Task: estimate the r²SCAN+rVV10 result for a single Pd adatom on TiN(111), with a full layer of NH in the places of the next N (remark: an idealized termination).
Answer: minimum adatom–H distance in the ground-state adsorption geometry 2.21 Å, height h at the preferred adsorption site, above the top atom of the clean surface 0.63 Å, net Bader charge at the lowest-energy adsorption site 0.07 e and absolute Hirshfeld spin moment of the adatom at its most stable site 0.00 Bohr magnetons

Q: What does r²SCAN+rVV10 give for a single V atom adsorbed on 4H-SiC(0001) whose top-layer Si atoms each carry one H?
A: The d_min(adatom–H) at the saddle point of the lowest-energy hopping path is 1.92 Å, the adatom z coordinate at the saddle point of the easiest hop, with the clean surface's topmost atom at z = 0 is 0.48 Å, the Bader charge at the transition state for the most favourable hop is 0.60 e and the magnitude of the adatom's Hirshfeld spin moment at the transition state of the lowest-barrier hop is 3.78 Bohr magnetons.